Simulation summary

monoclinic HfO$_2$ [P2$_1$/c], tungsten–yttrium complex ($\mathrm{W_{Hf}}$–$\mathrm{Y_{Hf}}$), in its lowest form at each charge by r²SCAN (remark: not checked against measurements) -> relaxation volume ΔV$_{rel}$ of the +1 charge state, Fermi energy at the valence band edge 1.0 Å³, relaxation volume (charge state +1, electron reservoir at the CBM) 1.8 Å³, ∂E^f/∂ε$_{biax}$, (001) plane, tensile ε > 0, q = +1, E$_F$ = VBM -16 meV/%, ∂E$_{form}$/∂ε for [100] uniaxial loading with free lateral relaxation, tensile strain positive, charge +1, Fermi energy at the VBM 21 meV/%
gaseous PH2(OEt), name: ethoxyphosphine by binary-encounter-Bethe (BEB) theory on G0W0 levels//ωB97X-D3(BJ) (remark: not checked against measurements) -> electron kinetic energy at the ionisation cross-section peak (E$_{peak}$) 74 eV
MgO [Fm$\bar{3}$m], nickel atom occupying a magnesium lattice site ($\mathrm{Ni_{Mg}}$), charge +1, spin 1/2, about D4h symmetry, nucleus: Ni with 6 O at 1.94 to 2.13 Å, part of the defect and with the most spin by HSE (remark: transition-metal guests' couplings missed their lab check; much of the isotropic part may be the PAW potential's error; the orbital term is left out, and may be large) -> ⁶¹Ni principal hyperfine coupling constant of smallest magnitude -89.1 MHz, ⁶¹Ni A-tensor principal value (middle by magnitude) 119 MHz, largest-magnitude principal value of the ⁶¹Ni hyperfine tensor 119 MHz, core spin-polarization part of the ⁶¹Ni Fermi contact interaction 93.5 MHz
the reaction BBr3* → BBr2* + Br* on Mo(111) by optB88-vdW//rev-vdW-DF2 (remark: not checked against measurements) -> reaction energy E$_{rxn}$, non-interacting separate adsorbates -0.73 eV
hydroxylated monoclinic ZrO2(-111), with 4.5 bridging OH per nm², C atom (in C11H19O2; bonded to 3 H and C; one of 6 alike) of reacted 2,2,6,6-tetramethyl-3,5-heptanedione (enol) (split into C11H19O2 (on Zr) and H (on O)), coverage 0.56 per nm² by HSE06 ΔSCF on r2SCAN+rVV10 geometries (remark: its lab check passed, but had no case like this; other products may be lower) -> C 1s BE (vs. E$_{vac}$ of the adsorbate-free surface, one-point calibration to experiment) 289.58 eV
4H-SiC (P63mc) with S on 6.25% of the Si sites (3.0×10²¹ cm⁻³), periodic array of neutral dopants, site beside 4 C (quasi-cubic), at the undoped r2SCAN lattice, site symmetry m, no spin-orbit coupling by LAK on r2SCAN geometries (remark: not checked against measurements) -> ΔE of the fourth-lowest split CBM level relative to the undoped CBM 0.227 eV, spectral weight of the fourth-lowest level into which the conduction band edge splits 13 %
HiPr-amd adsorbed on Al/Cu-terminated η2-CuAl(001) (axes b < c < a), HiPr-amd: N,N'-diisopropylacetamidine by detailed balance with unit sticking on rev-vdW-DF2 (remark: this method missed its lab check on binding energies) -> lg(k$_{des}$/s⁻¹) at T = 200 °C 0.0, lg(k$_{des}$/s⁻¹) at T = 300 °C 3.5, lg(k$_{des}$/s⁻¹) at T = 400 °C 6.0
amorphous In-Ga oxide (In:Ga = 3:1), O atom (bonded to 4 In; 3.15 Å from the defect) at interstitial H (charge -1; as a hydroxyl; nearest metals In at 2.5 Å, In at 2.5 Å, In at 2.8 Å, In at 3.0 Å and In at 3.3 Å) by HSE06 on r2SCAN geometries (remark: such values missed their lab check; a learned potential made the glass; it may ionize in a larger cell; metals trap two of the electrons, and in HSE06 such forms are almost never as stable as charge +1; includes a lasting rearrangement of the glass) -> C_Q(¹⁷O) -2.66 MHz
the reaction cyclo[C(CH3)(SiCl2)CHCHCHCH]* → cyclo[C(CH3)(SiCl)CHCHCHCH]* + Cl* on Si-terminated ZrSi2(021) (axes c < a < b) by rev-vdW-DF2 (remark: this method missed its lab check) -> energy barrier for the surface reaction from the adsorbed initial state 0.30 eV
hydroxylated α-Al$_2$O$_3$(0001) termination with 15.3 μ-OH/nm², C atom (in C4H10AlO4; bonded to 2 O and 2 C) of the adsorbed product of the step O-AlMe(OiPr)* + O3 → O-AlMe(OCMe2-OOOH)* (earlier: AlMe2(OiPr) monomer binds at O-H and loses Me as CH4), coverage 0.73 per nm² by HSE06 ΔSCF on r2SCAN+rVV10 geometries (remark: its lab check passed, but had no case like this; the product may have lower forms) -> C 1s BE (vs. E$_{vac}$ of the adsorbate-free surface, one-point calibration to experiment) 292.03 eV
the reaction HCOOH* → COOH* + H* on Ru(10-15) precovered with 0.6 cymene per nm², 1.69 nm² cell, cymene: p-cymene by optB88-vdW//rev-vdW-DF2 (remark: not checked against measurements; an adsorbed state may be short-lived; the search may have missed a lower arrangement of the layer) -> reaction energy E$_{rxn}$, non-interacting separate adsorbates -0.57 eV
cubic BN, carbon–hydrogen complex ($\mathrm{C_{N}}$–$\mathrm{H_{i}}$), charge -1, spin 1/2, about Cs symmetry, nucleus: C with 4 B at 1.52 to 1.56 Å, part of the defect, 1.52 Å from the atom with the most spin by r2SCAN on HSE06 geometries (remark: this charge is never the stable one) -> local spin population from Voronoi analysis 0.009 electrons
aqueous-phase hydrolysis of the B–N linkage in the cluster B(OH)$_2$-NHBH$_2$ modelling boron nitride, 3 further explicit waters, in pure water, associative path by PBE0-D3(BJ)/SMD//B3LYP-D4 (remark: this method missed its lab check; the change with temperature is unreliable; a lower path may exist) -> log10 of the pseudo-first-order Eyring rate constant per bond in s⁻¹ at 80 °C in pure water -2.3, log10 of the pseudo-first-order Eyring rate constant per bond in s⁻¹ at 160 °C in pure water -0.9
β-ZrF$_4$(100) with one added ZrF$_4$ unit, reaction ZrI* + F* + SiI4(g) → ZrI2* + SiFI3(g) at the added Zr atom (originally bonded to 6 F), 1.54 nm² cell by r2SCAN+rVV10 (remark: not checked against measurements) -> ligand uptake energy (negative = exothermic) -0.21 eV
the gas-phase ion-pair formation e⁻ + PtCl2(PMe3) → PtCl2⁻ + PMe3⁺ + e⁻ by B2GP-PLYP-D3(BJ)//ωB97X-D3(BJ) (remark: not checked against measurements) -> thermochemical reaction threshold ΔE(0 K) 7.50 eV
H$_2$O* → OH* + H* on Cp-precovered Rh(211) (1.7 Cp/nm²), 1.78 nm² cell by optB88-vdW//rev-vdW-DF2 (remark: the same calculation in rev-vdW-DF2 missed its lab check on clean surfaces' barriers; the search may have missed a lower arrangement of the layer) -> energy barrier for the surface reaction from the adsorbed initial state 0.72 eV, reverse activation energy relative to the separately adsorbed products 1.22 eV
near-interface F-decorated C_Si defect in the polar-face SiO$_2$/4H-SiC stack, 0.8 Å into the 4H-SiC from interface 1, the Si face, (0001), of 4H-SiC against SiO2 by HSE (remark: one site in one model; this method missed its lab check) -> Fermi contact term of the C$\bar{1}$3 hyperfine interaction on the highest-spin-density atom, charge state 0 85.0 MHz
gas-phase reaction V(NtBu)(OMe)3 → V(NtBu)(OMe)2 + OMe by a collision-limit estimate on ωB97M(2)//PBE0-D3(BJ) (remark: not checked against measurements) -> log10 of an upper bound on the high-pressure rate constant in s⁻¹ at 200 °C -21.8, log10 of an upper bound on the high-pressure rate constant in s⁻¹ at 300 °C -14.5, log10 of an upper bound on the high-pressure rate constant in s⁻¹ at 400 °C -9.3
the first transition state in the aqueous cleavage of the Si-Si bond of Si(SiH3)3-SiH3 (a cluster model of silicon) by water (helped by H3PO4), 3 further explicit waters, etchant at 1 mol/L, associative path; at this point: Si-O forms and 2 H transfers by B3LYP-D4/C-PCM -> interatomic distance r(Si-Si) for the bond to the departing group 2.561 Å, abs(ν$_{imag}$) 522 cm-1, forming Si–O bond distance 1.939 Å, angle θ between the incipient bond and the bond to the leaving group (LG) 177 deg
added Li atom in a-W$_{39}$Si$_{23}$N$_{38}$, relaxed from the largest voids, mean over sites by r²SCAN (remark: a learned potential made the glass) -> Q$_B$(Li) at the TS of the lowest-E$_a$ hop 0.88 e, Bader atomic volume of Li at the saddle point of the lowest-barrier jump 3.2 Å³, Li magnetic moment at the saddle point of the easiest hop 0 μ_B, nearest-neighbor distance of Li at the saddle point of the lowest-barrier hop 1.95 Å
cubic Y$_2$O$_3$, fluorine–zirconium complex ($\mathrm{F_{O}}$–$\mathrm{Zr_{Y}}$), charge +1, spin 1/2, on the Y site with 6 O at a mean 2.28 Å, about C1 symmetry, nucleus: Y with 6 O at 2.25 to 2.34 Å, 3.48 Å from the atom with the most spin by r2SCAN on HSE06 geometries (remark: hardly checked against measurements for such a metal; the isotropic part lacks core polarization) -> A$_{iso}$(⁸⁹Y) -7.91 MHz, anisotropic ⁸⁹Y hyperfine parameter b (A∥ = a + 2b) -0.32 MHz
reaction Al(iPr-amd)I* → AlI* + iPr-amd* on Al/Cu-terminated θ-CuAl2(101), iPr-amd: N,N'-diisopropylacetamidinate by rev-vdW-DF2 (remark: this method missed its lab check) -> energy barrier for the surface reaction from the adsorbed initial state 1.20 eV
N-doped amorphous Ga-Zn-O (one N_O, Ga:Zn = 1:1), at an O site originally bonded to Ga at 1.85 Å, Ga at 1.89 Å, Zn at 2.12 Å, Zn at 2.25 Å by r²SCAN (remark: a learned potential made the glass; not checked against measurements, and a related check on crystals missed; a single hole may be bound too weakly; one site in one model; the holes would rather be in the valence band) -> (+/0) level's depth below the conduction band minimum 1.74 eV, (+/0) level relative to the valence band maximum -0.14 eV
CH$_2$CH(CH$_2$)NH$_2$(ads) on NiAl(100) with Al termination by RPBE//rev-vdW-DF2 (remark: the same calculation in rev-vdW-DF2 missed its lab check) -> formation energy (gas-phase references: CH$_4$, NH$_3$, H$_2$) 1.89 eV
PtAl$_2$ [Fm$\bar{3}$m], one I atom captured by the Al monovacancy, I next to 4 Pt and 6 Al by PBEsol on rescaled r2SCAN geometries (remark: not checked against measurements; the lowest interstitial has a host atom off its site, which may take a high barrier to reach; in the undisturbed crystal it would dissolve less, bind to vacancies much more strongly and perhaps move faster) -> binding energy E$_b$ between the vacancy and the I interstitial (zero-point vibrations omitted, positive if binding is favourable) 1.69 eV, trapping energy of interstitial iodine at the vacancy (positive if trapping is favourable, including r2SCAN zero-point energy) 1.68 eV
amorphous mixed oxide of indium, gallium and zinc in the atomic proportions 1:4:1, Ga atom (bonded to 4 O; to 5 O without the defect; 2.23 Å from the defect) at interstitial H (charge -1; as a hydroxyl; nearest metals Ga at 2.2 Å, Ga at 2.7 Å, Ga at 2.7 Å, Ga at 2.8 Å and In at 3.0 Å) by LAK on r2SCAN geometries (remark: such values missed their lab check; a learned potential made the glass; metals trap two of the electrons, and in HSE06 such forms are almost never as stable as charge +1; includes a lasting rearrangement of the glass) -> ⁷¹Ga quadrupole coupling constant (C_Q) 11.7 MHz
adsorbed (CH3)2NNH2 on Co(0001) by rev-vdW-DF2 -> change in zero-point vibrational energy (ZPVE) upon adsorption 0.06 eV, adsorbate net charge from Bader charge analysis 0.10 e, work function shift on adsorption at 1 adsorbate per 0.85 nm² -1.80 eV, largest harmonic frequency of the adsorbed species 3353 cm-1
In-Zn-O in the amorphous phase (In:Zn at. ratio 5:1), O atom (bonded to 4 In; 3.90 Å from the defect) at an O vacancy (charge +2; the missing O was bonded to 3 In; nearest metals In at 2.1 Å, In at 2.1 Å, In at 2.7 Å, Zn at 3.0 Å and In at 3.8 Å) by LAK on r2SCAN geometries (remark: such values missed their lab check; a learned potential made the glass) -> C_Q(¹⁷O) 2.16 MHz
hydroxylated (101) face of α-cristobalite SiO$_2$ with 4.9 OH nm⁻² present as single silanols, gain peak (mostly the bend of OH bonded to Al and Si) in the infrared difference spectrum (after less before, reacting groups only, field normal to the surface, 20 cm-1 line width) of the step O-SiMe3* + Al2Me6 → O-Al2Me5* + SiMe4 (earlier: SiMe3(NMe2) binds at O-H and loses NMe2 as HNMe2), 1.6 nm² cell by r2SCAN+rVV10 (remark: such values missed their lab check in r2SCAN+rVV10; the product may have lower forms) -> ω$_{harm}$ 1065 cm-1
threefold-coordinated Si atom (Si_2O≡Si•) near the interface of La-doped HfO$_2$/SiO$_2$ on Si(001), 0.4 Å into the Si from interface 4, the lower (001) face of Si against SiO2, total charge 0, reaction: Si• + H2 → Si-H + H by RPBE (remark: one path at one site in one model; the same calculation in HSE06 missed its lab check) -> reaction energy for infinitely separated reactants and products 1.07 eV
gas-phase reaction Sc(iPr)3 → Sc(iPr)2 + iPr by a collision-limit estimate on PBE0-D3(BJ) (remark: not checked against measurements) -> log10 of an upper bound on the high-pressure rate constant in s⁻¹ at 400 °C 0.1
the reaction MoF6* → MoF5* + F* on Si-terminated tetragonal MoSi2(112) precovered with 4.8 I per nm², 1.24 nm² cell by r2SCAN+rVV10//rev-vdW-DF2 (remark: the same calculation in rev-vdW-DF2 missed its lab check on clean surfaces' barriers; the surface itself rearranges; the layer rearranges into a higher form than its reference, and a lower one may exist; the clean surface's value is doubtful) -> transition-state energy relative to that on the clean surface, both referenced to the gas phase 1.24 eV